DFT results

[r²SCAN] RaAuSeF in P4/nmm (remark: without LO-TO splitting): maximum zone-center phonon frequency (no LO-TO splitting) = 247 cm^-1
[LDA] ordered In0.25Al0.75P in Amm2, pressure: 6 GPa: volume per atom = 19.9 Å^3/atom
[r²SCAN+rVV10] Sr2CrNbO6 in C2/m, pressure: 2 GPa (remark: not the ground state): net spin moment = 0.30 μB per atom
[PET-OMat-S (machine-learned potential)] Ag3TaS3Se in R3m: Voigt–Reuss–Hill shear modulus = 10.70 GPa, VRH-averaged elastic modulus E = 27.65 GPa, C11 = 36.89 GPa, C12 = 14.50 GPa, C13 = 17.00 GPa, C33 = 29.31 GPa
[rVV10] TlSnGaF6 in P3: CBM effective mass = 0.70 mₑ
[r²SCAN+SOC] Sn5Si2C in P3m1: electronic DOS in a window of about ±0.2 eV centered on the Fermi energy = 0.176 states/eV per atom
[LDA] Al4GeO8 in C2/m: CBM effective mass = 0.42 mₑ
[GFN1-xTB (tight binding)] ordered In0.8Al0.2P in I-4m2: softest optical mode frequency at q = 0 (negative if unstable) = 47.44 cm^-1
[SevenNet-0 (machine-learned potential)] Nb3Hg in Pm-3n: formation energy from the elements = 0.14 eV/atom
[HSE06] In4C3 in R-3m: softest optical mode frequency at q = 0 (negative if unstable) = 67.62 cm^-1
[PBEsol] Ni2ScGe2 in I4/mmm: electronic DOS in a window of about ±0.2 eV centered on the Fermi energy = 0.785 states/eV per atom, Voigt–Reuss–Hill shear modulus = 44.11 GPa, VRH-averaged elastic modulus E = 119.5 GPa, C11 = 183.0 GPa, C12 = 83.65 GPa, C13 = 127.3 GPa
[HSE06] ZrTa in P4/nmm, on the lattice of ZrMo: electronic DOS in a window of about ±0.2 eV centered on the Fermi energy = 0.921 states/eV per atom, Fermi velocity averaged over the Fermi surface = 4.745 10⁵ m/s